First-principles data

When SnGe2C3 (Imm2) is calculated with DFT-PBEsol (remark: doubtful), the mean electron effective mass is 0.32 m_e.
When W7Co intermetallic (Im-3m) is calculated with EAM (force field), the lowest optical phonon at the zone centre (negative if imaginary) is 108.1 cm⁻¹.
When Hf2V2Pd4Si7 (hafnium vanadium palladium silicide) (I4/mmm) is calculated with DFT-PBE, the volume is 15 Å³/atom.
When ordered Sn0.2Ge0.8Se0.2Te0.8 (Cm) (+2% biaxial strain in the (010) plane) is calculated with DFT-PBE, the mean electron effective mass is 0.28 m_e.
We ran MACE-MPA-0 (machine-learned potential) on Cu3FeSb2 (copper iron antimonide) (P4mm) and found that its volume is 16 Å³/atom.
When RbLaIrO4 (I4mm) is calculated with DFT-PBE, the lattice constant a is 3.983 Å, the lattice constant c is 12.82 Å, the density is 7.846 g/cm³ and the mean distance to the nearest neighbour is 2.153 Å.
We ran GW (G0W0@PBE) on Ga2AlAs2Sb (Imm2) and found that its theoretical band gap is 1.2 eV.
When karrooite (MgTi2O5) (-2% biaxial strain in the (100) plane) is calculated with rigid-ion Morse (force field), the energy relative to the unstrained cell is 6.446 meV/atom and the mean in-plane stress, positive in tension is -4.528 GPa.
When ordered Sn0.25Ge0.625Si0.125 (P3m1) (+0.75% uniaxial strain along [0001]) is calculated with DFT-PBEsol, the lattice constant a is 4.140 Å, the lattice constant c is 13.69 Å, the density is 5.137 g/cm³, the mean distance to the nearest neighbour is 2.493 Å, the shortest distance from Ge to its first shell of neighbours is 2.431 Å and the longest distance from Ge to its first shell of neighbours is 2.670 Å.
We ran PBEsol+D3(BJ) on a 2D slab of ordered Sn0.5Si0.5SSe (remark: doubtful: the gap is so narrow that the bands may be crossed or inverted) and found that its theoretical smallest direct gap is 0.670 eV.
We ran MACE-MPA-0 (machine-learned potential) on Si2CO6 (C2) and found that its shear modulus (Hill average) is 68.36 GPa, its Young's modulus (Hill average) is 163.5 GPa, its Poisson's ratio (Hill average) is 0.196, its longitudinal speed of sound in a polycrystal is 8.000 km/s, its transverse speed of sound in a polycrystal is 4.919 km/s and its elastic Debye temperature is 732.9 K.
We ran DFT (LDA) on Na2Cl3 (sodium chloride) (R-3c) and found that its formation energy is -1.4 eV/atom.